Simulation summary

compound  case  theory  remark  result
3C-SiC crystal (F-43m) with 3.0×10²¹ boron atoms per cubic centimeter incorporated on 6.25% of its carbon sites  neutral dopants arranged periodically, fixed undoped r2SCAN cell, without spin-orbit interaction  r²SCAN  not checked against measurements  Fermi level position below the valence band maximum of the undoped host at the same hole concentration with a jellium background 0.261 eV
Si:Tl (Fd-3m, [Tl] = 7.7×10²⁰ cm⁻³, 1.56% of Si sites)  neutral dopants arranged periodically, fixed undoped r2SCAN cell, without spin-orbit interaction  TASK on r²SCAN geometries  not checked against measurements  hole Fermi energy measured down from the top of the valence band 0.257 eV; height of the conduction-band minimum (CBM) above the Fermi energy 1.082 eV
P-4m2 phase of Si₃Ge with aluminum substituted for 2.08% of its silicon atoms (7.5×10²⁰ dopants per cm³)  ordered alloy, periodic array of neutral dopants, site beside 2 Si and 2 Ge, at the undoped r2SCAN lattice, site symmetry mm2, no spin-orbit coupling  TASK on r²SCAN geometries  not checked against measurements; another form is close in energy, and other methods may prefer it  Fermi level position below the valence band maximum of the undoped host at the same hole concentration with a jellium background 0.317 eV
SiGe (space group F-43m) doped with Tl to 1.5×10²¹ cm⁻³ (6.25% substitution of Ge)  periodically doped ordered alloy, neutral impurities, r2SCAN cell parameters from before doping, excluding SOC  r²SCAN  not checked against measurements  Fermi level position below the valence band maximum of the undoped host at the same hole concentration with a jellium background 0.448 eV